DFT results

## glassy InGaZnO4, O atom (bonded to 2 In and 1 Ga; 2.60 Å from the defect) at an O vacancy holding two H (charge 0; as two H on metals; the missing O was bonded to 2 In and 1 Ga; nearest metals In at 2.0 Å, Ga at 2.0 Å, In at 2.9 Å, Ga at 3.6 Å and Ga at 3.9 Å)
DFT-r2SCAN results
remark: not checked against measurements; a learned potential made the glass; includes a lasting rearrangement of the glass; with the core hole its sign may differ
O 1s BE shift (initial state only) vs. mean O BE of the defect-free film: -0.41 eV
initial-state O 1s core-level shift (CLS) from the same atom's binding energy in the pristine structure: -0.11 eV